DFT results

zinc lead selenide ZnPbSe2 in P4/mmm
functional: MACE-MPA-0 (machine-learned potential)
alloy formation enthalpy from the Fm-3m parent compounds PbSe and ZnSe: 163.8 meV per atom